Relaxed structures from a DFT study of Na at the Σ9 (114)[1-10] symmetric tilt grain boundary in bcc Mo

They can include metastable forms and reference structures, such as a clean host or a free molecule. Learned potentials proposed many of the starting structures, and made any amorphous part.

A periodic cell (143 Mo and 1 Na atoms), relaxed in r2SCAN with the first 20 atoms held:
144
Lattice="8.9117 0 0 0 9.4523 0 0 0 27.2938" pbc="T T T"
Mo 1.114 3.699 0.082
Mo 5.57 3.699 0.082
Mo 3.342 8.425 0.082
Mo 7.798 8.425 0.082
Mo 1.114 1.07 0.304
Mo 5.57 1.07 0.304
Mo 3.342 5.796 0.304
Mo 7.798 5.796 0.304
Mo 3.342 3.192 1.466
Mo 7.798 3.192 1.466
Mo 1.114 7.918 1.466
Mo 5.57 7.918 1.466
Mo 3.342 0.528 25.355
Mo 7.798 0.528 25.355
Mo 1.114 5.255 25.355
Mo 5.57 5.255 25.355
Mo 3.342 3.078 26.033
Mo 7.798 3.078 26.033
Mo 1.114 7.804 26.033
Mo 5.57 7.804 26.033
Mo 3.342 0.62 2.091
Mo 7.798 0.62 2.091
Mo 1.115 5.346 2.088
Mo 5.57 5.347 2.088
Mo 1.115 2.654 2.862
Mo 5.571 2.655 2.861
Mo 3.343 7.38 2.863
Mo 7.799 7.38 2.864
Mo 1.115 0.052 3.559
Mo 5.571 0.052 3.559
Mo 3.343 4.778 3.559
Mo 7.799 4.778 3.558
Mo 3.343 2.119 4.349
Mo 7.799 2.119 4.349
Mo 1.114 6.845 4.348
Mo 5.57 6.845 4.348
Mo 1.115 4.242 5.05
Mo 5.571 4.242 5.051
Mo 3.343 8.965 5.051
Mo 7.799 8.965 5.051
Mo 1.115 1.607 5.814
Mo 5.571 1.609 5.812
Mo 3.342 6.333 5.82
Mo 7.799 6.333 5.82
Mo 3.342 3.718 6.528
Mo 7.799 3.718 6.528
Mo 1.115 8.442 6.527
Mo 5.571 8.442 6.527
Mo 3.343 1.069 7.316
Mo 7.799 1.068 7.316
Mo 1.114 5.799 7.317
Mo 5.57 5.797 7.317
Mo 1.114 3.184 8.023
Mo 5.57 3.182 8.023
Mo 3.342 7.904 8.032
Mo 7.797 7.903 8.033
Mo 1.113 0.548 8.785
Mo 5.57 0.55 8.778
Mo 3.344 5.275 8.797
Mo 7.796 5.275 8.796
Mo 3.341 2.669 9.491
Mo 7.799 2.669 9.491
Mo 1.114 7.391 9.501
Mo 5.57 7.392 9.497
Mo 3.341 0.002 10.274
Mo 7.8 0.002 10.274
Mo 1.114 4.743 10.287
Mo 5.57 4.739 10.292
Mo 1.114 2.124 10.974
Mo 5.57 2.122 10.981
Mo 3.339 6.863 11.005
Mo 7.802 6.863 11.006
Mo 3.342 4.155 11.74
Mo 7.8 4.155 11.739
Mo 1.116 8.897 11.738
Mo 5.571 8.879 11.705
Mo 3.338 1.584 12.354
Mo 7.806 1.584 12.353
Mo 1.117 6.338 12.407
Mo 5.571 6.331 12.393
Mo 1.114 3.68 13.452
Mo 5.57 3.656 13.536
Mo 1.117 1.021 13.729
Mo 5.573 1.006 13.718
Mo 3.354 5.735 13.771
Mo 7.793 5.734 13.771
Mo 3.348 8.36 13.915
Mo 7.788 8.359 13.915
Mo 3.417 1.567 15.059
Mo 7.724 1.568 15.059
Mo 1.115 6.259 15.138
Mo 5.571 6.283 15.129
Mo 1.114 8.809 15.706
Mo 5.57 8.843 15.745
Mo 3.365 4.131 15.789
Mo 7.775 4.132 15.79
Na 1.114 2.167 16.383
Mo 5.57 2.09 16.487
Mo 3.354 6.818 16.508
Mo 7.786 6.817 16.508
Mo 5.569 4.699 17.219
Mo 3.321 9.43 17.184
Mo 7.817 9.43 17.184
Mo 1.113 4.751 17.27
Mo 3.377 2.634 18.009
Mo 7.762 2.634 18.009
Mo 1.113 7.335 17.996
Mo 5.569 7.358 17.995
Mo 1.113 0.477 18.727
Mo 5.569 0.488 18.695
Mo 3.347 5.226 18.725
Mo 7.793 5.226 18.725
Mo 1.113 3.104 19.444
Mo 5.569 3.12 19.457
Mo 3.348 7.844 19.464
Mo 7.79 7.844 19.465
Mo 3.346 1.011 20.174
Mo 7.792 1.011 20.173
Mo 1.113 5.746 20.193
Mo 5.569 5.732 20.178
Mo 3.336 3.653 20.982
Mo 7.803 3.654 20.983
Mo 1.113 8.388 20.95
Mo 5.57 8.378 20.969
Mo 1.114 1.54 21.689
Mo 5.57 1.534 21.673
Mo 3.337 6.27 21.685
Mo 7.801 6.27 21.685
Mo 1.114 4.154 22.426
Mo 5.569 4.157 22.425
Mo 3.341 8.886 22.424
Mo 7.798 8.886 22.424
Mo 3.34 2.033 23.148
Mo 7.798 2.032 23.147
Mo 5.57 6.76 23.148
Mo 1.114 6.757 23.157
Mo 3.345 4.689 23.945
Mo 7.797 4.688 23.945
Mo 1.114 9.413 23.929
Mo 5.57 9.415 23.936
Mo 1.115 2.563 24.652
Mo 5.571 2.559 24.651
Mo 3.343 7.291 24.65
Mo 7.798 7.291 24.651

A periodic cell (143 Mo and 1 Na atoms), relaxed in r2SCAN with the first 20 atoms held:
144
Lattice="8.9117 0 0 0 9.4523 0 0 0 27.2938" pbc="T T T"
Mo 1.114 3.699 0.082
Mo 5.57 3.699 0.082
Mo 3.342 8.425 0.082
Mo 7.798 8.425 0.082
Mo 1.114 1.07 0.304
Mo 5.57 1.07 0.304
Mo 3.342 5.796 0.304
Mo 7.798 5.796 0.304
Mo 3.342 3.192 1.466
Mo 7.798 3.192 1.466
Mo 1.114 7.918 1.466
Mo 5.57 7.918 1.466
Mo 3.342 0.528 25.355
Mo 7.798 0.528 25.355
Mo 1.114 5.255 25.355
Mo 5.57 5.255 25.355
Mo 3.342 3.078 26.033
Mo 7.798 3.078 26.033
Mo 1.114 7.804 26.033
Mo 5.57 7.804 26.033
Mo 3.342 0.627 2.09
Mo 7.797 0.628 2.09
Mo 1.113 5.352 2.094
Mo 5.569 5.354 2.09
Mo 1.114 2.665 2.86
Mo 5.57 2.667 2.864
Mo 3.341 7.392 2.865
Mo 7.799 7.392 2.865
Mo 1.113 0.067 3.56
Mo 5.569 0.068 3.558
Mo 3.341 4.792 3.56
Mo 7.798 4.792 3.56
Mo 3.34 2.138 4.353
Mo 7.797 2.138 4.353
Mo 1.112 6.864 4.35
Mo 5.568 6.863 4.352
Mo 1.112 4.265 5.059
Mo 5.568 4.263 5.054
Mo 3.339 8.988 5.054
Mo 7.796 8.988 5.053
Mo 1.111 1.639 5.811
Mo 5.567 1.633 5.814
Mo 3.341 6.36 5.819
Mo 7.794 6.36 5.819
Mo 3.341 3.745 6.532
Mo 7.792 3.745 6.531
Mo 1.111 8.469 6.534
Mo 5.567 8.473 6.528
Mo 3.336 1.105 7.324
Mo 7.797 1.105 7.323
Mo 1.11 5.822 7.324
Mo 5.566 5.83 7.323
Mo 1.11 3.217 8.037
Mo 5.566 3.218 8.029
Mo 3.338 7.944 8.034
Mo 7.793 7.945 8.034
Mo 1.109 0.601 8.763
Mo 5.564 0.595 8.786
Mo 3.331 5.318 8.791
Mo 7.798 5.318 8.791
Mo 3.326 2.717 9.504
Mo 7.804 2.718 9.503
Mo 1.109 7.445 9.509
Mo 5.565 7.432 9.491
Mo 3.342 0.053 10.29
Mo 7.788 0.053 10.29
Mo 1.109 4.783 10.31
Mo 5.565 4.781 10.287
Mo 1.11 2.17 11.01
Mo 5.566 2.189 10.99
Mo 3.348 6.899 11.015
Mo 7.783 6.899 11.015
Mo 1.109 8.925 11.62
Mo 3.335 4.205 11.736
Mo 7.795 4.206 11.735
Mo 5.565 8.92 11.689
Mo 3.402 1.659 12.381
Mo 7.73 1.66 12.38
Mo 1.11 6.425 12.398
Mo 5.566 6.388 12.378
Na 1.11 1.036 13.712
Mo 5.567 1.024 13.72
Mo 3.352 5.77 13.734
Mo 7.779 5.768 13.734
Mo 5.561 3.676 13.944
Mo 1.107 3.823 13.904
Mo 3.338 8.394 14.084
Mo 7.788 8.394 14.081
Mo 3.373 1.503 15.11
Mo 7.756 1.504 15.108
Mo 1.108 6.244 15.116
Mo 5.564 6.257 15.121
Mo 3.338 4.082 15.715
Mo 7.79 4.083 15.716
Mo 1.109 8.806 15.751
Mo 5.565 8.809 15.754
Mo 1.108 2.04 16.48
Mo 5.565 2.047 16.508
Mo 3.344 6.768 16.511
Mo 7.785 6.767 16.512
Mo 5.564 4.641 17.199
Mo 1.109 4.652 17.205
Mo 3.34 9.382 17.219
Mo 7.79 9.382 17.218
Mo 3.329 2.585 17.999
Mo 7.802 2.586 17.999
Mo 1.11 7.304 17.996
Mo 5.566 7.302 18.014
Mo 1.109 0.462 18.706
Mo 5.566 0.46 18.7
Mo 3.332 5.182 18.699
Mo 7.799 5.181 18.698
Mo 1.11 3.082 19.452
Mo 5.566 3.085 19.458
Mo 3.337 7.815 19.464
Mo 7.795 7.816 19.465
Mo 3.336 0.982 20.184
Mo 7.797 0.981 20.184
Mo 1.11 5.699 20.184
Mo 5.567 5.704 20.177
Mo 3.343 3.623 20.971
Mo 7.792 3.624 20.972
Mo 1.112 8.345 20.966
Mo 5.567 8.353 20.972
Mo 1.112 1.512 21.677
Mo 5.568 1.508 21.678
Mo 3.341 6.236 21.678
Mo 7.793 6.237 21.677
Mo 1.112 4.137 22.425
Mo 5.569 4.135 22.43
Mo 3.34 8.862 22.431
Mo 7.798 8.862 22.431
Mo 5.569 6.742 23.149
Mo 3.34 2.017 23.151
Mo 7.797 2.017 23.15
Mo 1.113 6.743 23.151
Mo 3.341 4.677 23.938
Mo 7.799 4.677 23.938
Mo 1.113 9.403 23.935
Mo 5.57 9.404 23.937
Mo 1.114 2.554 24.648
Mo 5.57 2.555 24.647
Mo 3.342 7.28 24.649
Mo 7.799 7.28 24.649

A slab (144 Mo and 1 Na atoms), relaxed in r2SCAN with the first 20 atoms held:
145
Lattice="8.9117 0 0 0 9.4523 0 0 0 38.85" pbc="T T F"
Mo 3.34 0.533 18.124
Mo 7.796 0.533 18.124
Mo 1.112 5.259 18.124
Mo 5.568 5.259 18.124
Mo 3.34 3.082 18.81
Mo 7.796 3.082 18.81
Mo 1.112 7.808 18.81
Mo 5.568 7.808 18.81
Mo 1.112 3.729 20.151
Mo 5.568 3.729 20.151
Mo 3.34 8.455 20.151
Mo 7.796 8.455 20.151
Mo 1.112 1.107 20.379
Mo 5.568 1.107 20.379
Mo 3.34 5.833 20.379
Mo 7.796 5.833 20.379
Mo 3.34 3.213 21.536
Mo 7.796 3.213 21.536
Mo 1.112 7.939 21.536
Mo 5.568 7.939 21.536
Na 7.795 2.866 4.743
Mo 1.129 1.064 6.505
Mo 5.546 1.065 6.505
Mo 3.338 5.752 6.495
Mo 7.794 5.786 6.503
Mo 1.118 3.512 7.112
Mo 5.557 3.513 7.112
Mo 3.337 8.232 7.147
Mo 7.793 8.251 7.144
Mo 7.794 1.498 7.746
Mo 3.338 1.501 7.772
Mo 1.109 6.216 7.759
Mo 5.566 6.217 7.759
Mo 7.794 4.137 8.44
Mo 3.339 4.139 8.462
Mo 1.116 8.849 8.466
Mo 5.562 8.849 8.466
Mo 1.109 2.075 9.29
Mo 5.568 2.076 9.29
Mo 3.338 6.794 9.286
Mo 7.794 6.801 9.287
Mo 1.11 4.681 10.003
Mo 5.566 4.681 10.003
Mo 3.338 9.404 10.011
Mo 7.793 9.406 10.009
Mo 7.794 2.57 10.744
Mo 1.111 7.296 10.747
Mo 5.567 7.296 10.748
Mo 3.338 2.568 10.753
Mo 1.109 0.456 11.472
Mo 5.568 0.456 11.471
Mo 3.339 5.181 11.477
Mo 7.795 5.18 11.469
Mo 1.11 3.088 12.248
Mo 5.568 3.088 12.249
Mo 3.339 7.816 12.247
Mo 7.795 7.816 12.246
Mo 3.339 0.989 12.963
Mo 7.795 0.989 12.962
Mo 1.111 5.714 12.962
Mo 5.567 5.714 12.962
Mo 3.339 3.627 13.726
Mo 7.795 3.626 13.724
Mo 1.111 8.352 13.725
Mo 5.568 8.352 13.725
Mo 1.111 1.515 14.447
Mo 5.567 1.515 14.447
Mo 3.339 6.241 14.449
Mo 7.795 6.24 14.447
Mo 1.112 4.141 15.204
Mo 5.568 4.141 15.204
Mo 3.34 8.866 15.205
Mo 7.796 8.866 15.205
Mo 3.34 2.019 15.926
Mo 7.796 2.019 15.926
Mo 1.112 6.745 15.926
Mo 5.569 6.745 15.926
Mo 3.341 4.676 16.703
Mo 7.797 4.676 16.702
Mo 1.113 9.402 16.703
Mo 5.569 9.402 16.703
Mo 1.113 2.557 17.424
Mo 5.569 2.557 17.424
Mo 3.341 7.282 17.425
Mo 7.797 7.282 17.424
Mo 3.34 0.647 22.167
Mo 7.796 0.647 22.167
Mo 1.112 5.373 22.167
Mo 5.568 5.373 22.167
Mo 1.113 2.684 22.932
Mo 5.569 2.684 22.931
Mo 3.341 7.41 22.932
Mo 7.797 7.41 22.932
Mo 1.113 0.084 23.63
Mo 5.568 0.084 23.63
Mo 3.341 4.81 23.63
Mo 7.796 4.81 23.63
Mo 3.339 2.155 24.423
Mo 7.795 2.155 24.423
Mo 1.111 6.881 24.423
Mo 5.567 6.881 24.423
Mo 1.111 4.278 25.135
Mo 5.567 4.278 25.135
Mo 3.339 9.004 25.135
Mo 7.795 9.004 25.135
Mo 1.111 1.647 25.885
Mo 5.567 1.647 25.885
Mo 3.339 6.373 25.885
Mo 7.795 6.373 25.885
Mo 3.339 3.756 26.596
Mo 7.795 3.756 26.596
Mo 1.111 8.483 26.596
Mo 5.567 8.483 26.596
Mo 3.339 1.114 27.388
Mo 7.794 1.114 27.388
Mo 1.111 5.84 27.388
Mo 5.567 5.84 27.388
Mo 1.11 3.23 28.104
Mo 5.566 3.23 28.104
Mo 3.338 7.956 28.105
Mo 7.794 7.956 28.104
Mo 1.109 0.618 28.847
Mo 5.565 0.618 28.847
Mo 3.337 5.344 28.847
Mo 7.793 5.344 28.847
Mo 3.338 2.736 29.561
Mo 7.794 2.736 29.561
Mo 1.111 7.462 29.561
Mo 5.566 7.462 29.561
Mo 3.338 0.07 30.401
Mo 7.794 0.07 30.401
Mo 1.11 4.796 30.401
Mo 5.566 4.796 30.401
Mo 1.11 2.156 31.093
Mo 5.566 2.156 31.093
Mo 3.338 6.882 31.093
Mo 7.794 6.882 31.093
Mo 3.337 4.173 31.713
Mo 7.793 4.173 31.713
Mo 1.109 8.899 31.713
Mo 5.565 8.899 31.713
Mo 3.338 1.715 32.356
Mo 7.794 1.715 32.356
Mo 1.11 6.441 32.356
Mo 5.566 6.441 32.356

A slab (143 Mo and 1 Na atoms), relaxed in r2SCAN with the first 20 atoms held:
144
Lattice="8.9117 0 0 0 9.4523 0 0 0 38.85" pbc="T T F"
Mo 3.34 0.533 18.124
Mo 7.796 0.533 18.124
Mo 1.112 5.259 18.124
Mo 5.568 5.259 18.124
Mo 3.34 3.082 18.81
Mo 7.796 3.082 18.81
Mo 1.112 7.808 18.81
Mo 5.568 7.808 18.81
Mo 1.112 3.729 20.151
Mo 5.568 3.729 20.151
Mo 3.34 8.455 20.151
Mo 7.796 8.455 20.151
Mo 1.112 1.107 20.379
Mo 5.568 1.107 20.379
Mo 3.34 5.833 20.379
Mo 7.796 5.833 20.379
Mo 3.34 3.213 21.536
Mo 7.796 3.213 21.536
Mo 1.112 7.939 21.536
Mo 5.568 7.939 21.536
Mo 1.111 1.048 6.496
Mo 5.567 1.048 6.496
Mo 3.339 5.774 6.496
Mo 7.795 5.774 6.496
Mo 1.109 3.506 7.136
Mo 5.565 3.506 7.136
Mo 3.337 8.232 7.136
Mo 7.793 8.232 7.136
Mo 3.337 1.494 7.759
Mo 7.793 1.494 7.759
Mo 1.109 6.22 7.759
Mo 5.565 6.22 7.759
Mo 3.339 4.134 8.453
Mo 7.795 4.134 8.453
Mo 1.111 8.86 8.454
Mo 5.567 8.861 8.454
Mo 1.111 2.073 9.287
Mo 5.566 2.073 9.287
Mo 3.338 6.8 9.286
Mo 7.794 6.8 9.287
Mo 1.11 4.681 10.005
Mo 5.566 4.681 10.005
Mo 3.338 9.407 10.005
Mo 7.793 9.407 10.005
Mo 3.339 2.568 10.749
Mo 7.795 2.568 10.749
Mo 1.111 7.294 10.749
Mo 5.566 7.294 10.749
Mo 1.111 0.454 11.473
Mo 5.567 0.454 11.473
Mo 3.339 5.18 11.473
Mo 7.795 5.18 11.473
Mo 1.111 3.087 12.247
Mo 5.567 3.087 12.247
Mo 3.339 7.814 12.247
Mo 7.795 7.814 12.248
Mo 3.339 0.989 12.961
Mo 7.795 0.989 12.961
Mo 1.111 5.715 12.961
Mo 5.567 5.715 12.961
Mo 3.339 3.627 13.723
Mo 7.795 3.627 13.724
Mo 1.111 8.353 13.724
Mo 5.567 8.353 13.724
Mo 1.111 1.516 14.447
Mo 5.567 1.516 14.447
Mo 3.339 6.242 14.447
Mo 7.795 6.242 14.447
Mo 1.112 4.14 15.204
Mo 5.568 4.14 15.204
Mo 3.34 8.866 15.204
Mo 7.796 8.867 15.204
Mo 3.34 2.019 15.926
Mo 7.796 2.019 15.926
Mo 1.112 6.745 15.926
Mo 5.568 6.745 15.926
Mo 3.341 4.675 16.702
Mo 7.797 4.676 16.703
Mo 1.113 9.402 16.703
Mo 5.569 9.402 16.703
Mo 1.113 2.556 17.425
Mo 5.569 2.556 17.425
Mo 3.341 7.282 17.423
Mo 7.797 7.282 17.424
Mo 3.339 0.648 22.171
Mo 7.796 0.649 22.166
Mo 1.114 5.375 22.162
Mo 5.566 5.375 22.162
Mo 1.113 2.686 22.932
Mo 5.568 2.686 22.932
Mo 3.34 7.412 22.926
Mo 7.796 7.411 22.931
Mo 1.113 0.086 23.629
Mo 5.567 0.086 23.628
Mo 3.34 4.81 23.64
Mo 7.796 4.81 23.637
Mo 3.339 2.156 24.425
Mo 7.795 2.155 24.422
Mo 1.11 6.883 24.422
Mo 5.567 6.883 24.422
Mo 1.109 4.282 25.128
Mo 5.568 4.281 25.129
Mo 3.338 9.005 25.142
Mo 7.795 9.008 25.131
Mo 1.11 1.652 25.884
Mo 5.567 1.652 25.884
Mo 3.338 6.376 25.872
Mo 7.794 6.378 25.885
Mo 3.338 3.75 26.619
Mo 7.794 3.757 26.609
Mo 1.115 8.491 26.599
Mo 5.561 8.491 26.599
Mo 3.338 1.122 27.404
Mo 7.794 1.123 27.385
Mo 1.115 5.846 27.383
Mo 5.562 5.846 27.383
Mo 1.121 3.238 28.093
Mo 5.554 3.239 28.093
Mo 3.337 7.969 28.121
Mo 7.793 7.957 28.095
Mo 1.109 0.633 28.85
Mo 5.564 0.633 28.849
Mo 3.337 5.359 28.827
Mo 7.793 5.34 28.855
Mo 3.338 2.72 29.65
Mo 7.794 2.729 29.572
Mo 1.111 7.46 29.555
Mo 5.566 7.461 29.555
Mo 3.338 0.049 30.405
Mo 7.793 0.055 30.372
Mo 1.119 4.809 30.395
Mo 5.557 4.808 30.395
Mo 1.058 2.139 31.043
Mo 5.618 2.14 31.043
Mo 3.338 6.872 31.108
Mo 7.794 6.895 31.088
Mo 3.337 4.271 31.631
Mo 7.793 4.175 31.721
Mo 1.095 8.916 31.688
Mo 5.582 8.916 31.688
Mo 1.091 6.446 32.348
Mo 5.586 6.45 32.347
Mo 7.793 1.726 32.352
Na 3.34 1.315 33.38

A slab (144 Mo and 1 Na atoms), relaxed in r2SCAN with the first 20 atoms held:
145
Lattice="8.9117 0 0 0 9.4523 0 0 0 38.85" pbc="T T F"
Mo 3.34 0.533 18.124
Mo 7.796 0.533 18.124
Mo 1.112 5.259 18.124
Mo 5.568 5.259 18.124
Mo 3.34 3.082 18.81
Mo 7.796 3.082 18.81
Mo 1.112 7.808 18.81
Mo 5.568 7.808 18.81
Mo 1.112 3.729 20.151
Mo 5.568 3.729 20.151
Mo 3.34 8.455 20.151
Mo 7.796 8.455 20.151
Mo 1.112 1.107 20.379
Mo 5.568 1.107 20.379
Mo 3.34 5.833 20.379
Mo 7.796 5.833 20.379
Mo 3.34 3.213 21.536
Mo 7.796 3.213 21.536
Mo 1.112 7.939 21.536
Mo 5.568 7.939 21.536
Na 3.341 2.869 4.743
Mo 1.091 1.07 6.504
Mo 5.587 1.07 6.504
Mo 3.339 5.786 6.503
Mo 7.795 5.752 6.495
Mo 1.103 3.516 7.111
Mo 5.575 3.515 7.111
Mo 7.795 8.234 7.146
Mo 3.338 8.255 7.143
Mo 3.339 1.501 7.745
Mo 7.795 1.504 7.772
Mo 1.111 6.219 7.759
Mo 5.566 6.218 7.759
Mo 3.339 4.139 8.441
Mo 7.795 4.141 8.463
Mo 1.107 8.851 8.464
Mo 5.573 8.851 8.464
Mo 1.113 2.077 9.29
Mo 5.565 2.077 9.29
Mo 3.339 6.804 9.286
Mo 7.795 6.796 9.284
Mo 1.111 4.682 10.002
Mo 5.566 4.682 10.002
Mo 3.338 9.408 10.008
Mo 7.794 9.406 10.01
Mo 3.339 2.571 10.743
Mo 1.112 7.298 10.747
Mo 5.567 7.298 10.747
Mo 7.795 2.57 10.752
Mo 1.113 0.458 11.471
Mo 5.566 0.458 11.471
Mo 3.34 5.181 11.469
Mo 7.795 5.182 11.476
Mo 1.113 3.089 12.249
Mo 5.567 3.089 12.248
Mo 3.34 7.818 12.245
Mo 7.795 7.817 12.246
Mo 3.339 0.991 12.961
Mo 7.795 0.99 12.962
Mo 1.111 5.715 12.961
Mo 5.567 5.715 12.961
Mo 3.34 3.627 13.724
Mo 7.795 3.628 13.725
Mo 1.112 8.353 13.725
Mo 5.567 8.353 13.725
Mo 1.112 1.516 14.446
Mo 5.568 1.516 14.446
Mo 3.34 6.241 14.447
Mo 7.796 6.242 14.449
Mo 1.113 4.141 15.204
Mo 5.568 4.141 15.204
Mo 3.34 8.867 15.204
Mo 7.796 8.866 15.204
Mo 3.341 2.02 15.926
Mo 7.796 2.02 15.926
Mo 1.113 6.746 15.926
Mo 5.569 6.746 15.926
Mo 3.341 4.676 16.702
Mo 7.797 4.677 16.703
Mo 1.113 9.403 16.703
Mo 5.569 9.403 16.704
Mo 1.114 2.557 17.424
Mo 5.569 2.557 17.424
Mo 3.341 7.282 17.424
Mo 7.797 7.282 17.425
Mo 3.34 0.647 22.167
Mo 7.796 0.647 22.167
Mo 1.112 5.373 22.167
Mo 5.568 5.373 22.167
Mo 1.113 2.684 22.932
Mo 5.569 2.684 22.932
Mo 3.341 7.41 22.932
Mo 7.797 7.41 22.932
Mo 1.113 0.084 23.63
Mo 5.568 0.084 23.63
Mo 3.341 4.81 23.63
Mo 7.796 4.81 23.63
Mo 3.339 2.155 24.424
Mo 7.795 2.155 24.424
Mo 1.111 6.881 24.424
Mo 5.567 6.881 24.424
Mo 1.111 4.278 25.135
Mo 5.567 4.278 25.135
Mo 3.339 9.004 25.135
Mo 7.795 9.004 25.135
Mo 1.111 1.647 25.885
Mo 5.567 1.647 25.885
Mo 3.339 6.373 25.885
Mo 7.795 6.373 25.885
Mo 3.339 3.756 26.596
Mo 7.795 3.756 26.596
Mo 1.111 8.482 26.596
Mo 5.567 8.482 26.596
Mo 3.339 1.114 27.388
Mo 7.794 1.114 27.388
Mo 1.111 5.84 27.388
Mo 5.566 5.84 27.388
Mo 1.11 3.23 28.105
Mo 5.566 3.23 28.105
Mo 3.338 7.956 28.105
Mo 7.794 7.956 28.105
Mo 1.109 0.617 28.847
Mo 5.565 0.617 28.847
Mo 3.337 5.343 28.847
Mo 7.793 5.343 28.847
Mo 3.338 2.736 29.562
Mo 7.794 2.736 29.562
Mo 1.111 7.462 29.562
Mo 5.566 7.462 29.562
Mo 3.338 0.07 30.402
Mo 7.794 0.07 30.402
Mo 1.11 4.796 30.402
Mo 5.566 4.796 30.402
Mo 1.11 2.155 31.094
Mo 5.566 2.155 31.094
Mo 3.338 6.881 31.094
Mo 7.794 6.881 31.094
Mo 3.337 4.173 31.713
Mo 7.793 4.173 31.713
Mo 1.109 8.899 31.713
Mo 5.565 8.899 31.713
Mo 3.338 1.714 32.356
Mo 7.794 1.714 32.356
Mo 1.11 6.441 32.356
Mo 5.566 6.441 32.356

A slab (143 Mo and 1 Na atoms), relaxed in r2SCAN with the first 20 atoms held:
144
Lattice="8.9117 0 0 0 9.4523 0 0 0 38.85" pbc="T T F"
Mo 3.34 0.533 18.124
Mo 7.796 0.533 18.124
Mo 1.112 5.259 18.124
Mo 5.568 5.259 18.124
Mo 3.34 3.082 18.81
Mo 7.796 3.082 18.81
Mo 1.112 7.808 18.81
Mo 5.568 7.808 18.81
Mo 1.112 3.729 20.151
Mo 5.568 3.729 20.151
Mo 3.34 8.455 20.151
Mo 7.796 8.455 20.151
Mo 1.112 1.107 20.379
Mo 5.568 1.107 20.379
Mo 3.34 5.833 20.379
Mo 7.796 5.833 20.379
Mo 3.34 3.213 21.536
Mo 7.796 3.213 21.536
Mo 1.112 7.939 21.536
Mo 5.568 7.939 21.536
Na 1.113 3.511 6.091
Mo 1.116 0.475 6.523
Mo 5.569 0.975 6.513
Mo 3.389 5.855 6.523
Mo 7.75 5.856 6.524
Mo 5.569 3.458 7.149
Mo 3.341 8.3 7.135
Mo 7.797 8.3 7.136
Mo 3.286 1.462 7.766
Mo 7.85 1.46 7.766
Mo 5.568 6.246 7.767
Mo 1.113 6.258 7.774
Mo 3.358 4.174 8.465
Mo 7.779 4.174 8.464
Mo 5.569 8.882 8.491
Mo 1.113 8.809 8.588
Mo 1.113 2.098 9.193
Mo 5.569 2.071 9.256
Mo 3.338 6.787 9.324
Mo 7.798 6.788 9.324
Mo 1.112 4.659 9.948
Mo 5.568 4.673 9.972
Mo 3.352 9.421 10.016
Mo 7.783 9.422 10.016
Mo 3.333 2.584 10.739
Mo 7.804 2.585 10.74
Mo 1.113 7.28 10.791
Mo 5.568 7.295 10.76
Mo 1.112 0.476 11.473
Mo 5.568 0.467 11.492
Mo 3.336 5.179 11.478
Mo 7.801 5.181 11.478
Mo 1.112 3.092 12.232
Mo 5.569 3.091 12.227
Mo 3.337 7.824 12.267
Mo 7.799 7.824 12.267
Mo 1.112 5.713 12.945
Mo 5.568 5.715 12.947
Mo 3.34 1 12.959
Mo 7.796 1 12.96
Mo 3.338 3.632 13.725
Mo 7.799 3.632 13.725
Mo 1.112 8.355 13.739
Mo 5.568 8.36 13.729
Mo 1.113 1.519 14.441
Mo 5.568 1.521 14.452
Mo 3.344 6.244 14.452
Mo 7.793 6.244 14.452
Mo 1.113 4.141 15.202
Mo 5.569 4.136 15.201
Mo 3.341 8.872 15.211
Mo 7.796 8.872 15.21
Mo 3.339 2.02 15.926
Mo 7.798 2.02 15.927
Mo 1.113 6.746 15.919
Mo 5.569 6.744 15.922
Mo 3.341 4.678 16.705
Mo 7.797 4.678 16.705
Mo 1.113 9.404 16.707
Mo 5.569 9.402 16.703
Mo 1.113 2.558 17.42
Mo 5.569 2.558 17.427
Mo 3.341 7.282 17.427
Mo 7.798 7.282 17.427
Mo 3.34 0.647 22.167
Mo 7.796 0.647 22.167
Mo 1.112 5.373 22.167
Mo 5.568 5.374 22.167
Mo 1.113 2.684 22.931
Mo 5.569 2.684 22.931
Mo 3.341 7.41 22.932
Mo 7.797 7.41 22.932
Mo 1.113 0.084 23.63
Mo 5.569 0.084 23.63
Mo 3.341 4.81 23.63
Mo 7.796 4.81 23.63
Mo 3.339 2.155 24.423
Mo 7.795 2.155 24.423
Mo 1.111 6.881 24.423
Mo 5.567 6.881 24.423
Mo 1.112 4.278 25.135
Mo 5.567 4.278 25.135
Mo 3.34 9.004 25.135
Mo 7.795 9.005 25.135
Mo 1.111 1.647 25.885
Mo 5.567 1.647 25.885
Mo 3.339 6.373 25.885
Mo 7.795 6.373 25.885
Mo 3.339 3.757 26.596
Mo 7.795 3.756 26.596
Mo 1.111 8.483 26.596
Mo 5.567 8.483 26.596
Mo 3.339 1.114 27.388
Mo 7.795 1.114 27.388
Mo 1.111 5.84 27.388
Mo 5.567 5.84 27.388
Mo 1.111 3.23 28.104
Mo 5.567 3.23 28.105
Mo 3.339 7.956 28.105
Mo 7.794 7.956 28.105
Mo 1.11 0.617 28.847
Mo 5.566 0.617 28.847
Mo 3.338 5.343 28.847
Mo 7.794 5.343 28.847
Mo 3.339 2.736 29.561
Mo 7.795 2.736 29.561
Mo 1.111 7.462 29.561
Mo 5.567 7.462 29.561
Mo 3.339 0.07 30.401
Mo 7.795 0.07 30.401
Mo 1.111 4.796 30.401
Mo 5.567 4.796 30.401
Mo 1.111 2.156 31.093
Mo 5.567 2.156 31.093
Mo 3.339 6.882 31.094
Mo 7.795 6.882 31.094
Mo 3.338 4.173 31.713
Mo 7.793 4.173 31.713
Mo 1.11 8.899 31.713
Mo 5.566 8.899 31.713
Mo 3.339 1.715 32.356
Mo 7.795 1.715 32.356
Mo 1.111 6.441 32.356
Mo 5.567 6.441 32.356
